First-principles data

r²SCAN + Landauer transport run on Σ5 (310)[001] symmetric tilt grain boundary of Cu3Au-type Al3Sc with substitutional S on Sc sites, 0.95 solute atoms per nm² (remark: this method missed its lab check on pure metals' clean boundaries; may not be converged) finished: additional specific resistance due to the solute = 0.24 fΩ m², specific resistance = 2.03 fΩ m², 1 − T̄ (T̄ = mean electron transmission probability) = 54.1 %, areal Landauer conductance = 0.2660 ×10¹⁵ S/m²
LAK on r²SCAN geometries run on amorphous form of InGaZnO4, H atom (neighbours In at 1.82 Å (which has 4 O), In at 1.93 Å (5 O); nearest O at 2.54 and 2.61 Å) at an O vacancy holding two H (charge 0; as one H on metal and a hydroxyl; the missing O was bonded to 3 In; nearest metals In at 2.0 Å, In at 2.1 Å, In at 2.3 Å, Zn at 3.0 Å and Zn at 3.2 Å) (remark: such values missed their lab check, which had only other elements; a learned potential made the glass; it may ionize in a larger cell; includes a lasting rearrangement of the glass) finished: NQCC C_Q for ²H = 0.065 MHz, ηQ = 0.18
PBEsol run on Ti2Be17 (R-3m), r2SCAN structure finished: ρλ along the a axis at constant λ = 17.3 ×10⁻¹⁶ Ω m², c-axis ρ₀λ figure of merit in the constant-mean-free-path approximation = 18.1 ×10⁻¹⁶ Ω m², ρ×λ figure of merit (constant mean free path, from the isotropic average of the conductivity tensor) = 17.5 ×10⁻¹⁶ Ω m²
r²SCAN+rVV10 run on vacuum-separated HfO2 (-111) slab containing 5 cation layers and constructed from the monoclinic structure (space group P21/c), with 4 × (O replaced by 2 F) on each face per 44 Å² cell (remark: not checked against measurements) finished: surface energy (mean of both faces, relative to the crystal and free HF and H2O at 0 K) = -1.0 J m⁻², ΔE vs. bulk m-phase (P21/c) and free HF and H2O at 0 K = -278.4 meV per cation, E_sub per substitution of 2 F for one O on the pristine slab, using HF and producing H2O (negative when energetically favoured) = -1.719 eV, absolute vacuum-level difference between the two surfaces = 0.00 eV, ionisation potential shift relative to the clean slab (measured from the bulk valence band maximum, averaged over the two faces) = 2.69 eV